{"compound": "NaHZnP2O7", "space_group": "No. 2", "system": "+3% axial strain in the [100] direction", "method": "DFT-PBE", "elastic strain energy [meV atom⁻¹]": 1.455, "uniaxial tensile stress (negative in compression) [GPa]": 1.292}
{"compound": "In3AlO6", "space_group": "No. 146", "system": "(11-20)-plane biaxial strain: +1%", "method": "DFT-PBEsol", "elastic strain energy [meV atom⁻¹]": 1.779, "average in-plane stress (σxx + σyy)/2 (tensile > 0) [GPa]": 2.689}
{"compound": "Zn4S3Se", "space_group": "No. 156", "system": "[0001] axis strained by +2%, remaining dimensions unchanged", "method": "PET-MAD-S 1.6 (machine-learned potential)", "elastic strain energy [meV atom⁻¹]": 3.434, "uniaxial tensile stress (negative in compression) [GPa]": 2.645}
{"compound": "Ni2AsBr", "space_group": "No. 115", "system": "+2.4% axial strain in the [100] direction", "method": "DFT-PBEsol", "elastic strain energy [meV atom⁻¹]": 2.369, "uniaxial tensile stress (negative in compression) [GPa]": 1.782}
{"compound": "GeScBiTe4", "space_group": "No. 119", "system": "+2% axial strain in the [001] direction", "method": "DFT (r2SCAN)", "elastic strain energy [meV atom⁻¹]": 3.939, "uniaxial tensile stress (negative in compression) [GPa]": 1.887}
{"compound": "InGaN2", "space_group": "No. 115", "system": "+1% axial strain in the [100] direction", "method": "PBE+D3(BJ)", "elastic strain energy [meV atom⁻¹]": 0.791, "uniaxial tensile stress (negative in compression) [GPa]": 1.906}
{"compound": "BaPbTi2O6", "space_group": "No. 123", "system": "(001)-plane biaxial strain: -0.75%", "method": "LAK", "remark": "doubtful: it includes the strain energy of another functional's geometry", "elastic strain energy [meV atom⁻¹]": 9.323}
{"compound": "LaAlO3", "space_group": "No. 140", "system": "shear strain of +1.5% between the [110] and [001] directions", "method": "MACE-MPA-0 (machine-learned potential)", "elastic strain energy [meV atom⁻¹]": -0.246, "shear component of the stress tensor [GPa]": 1.481}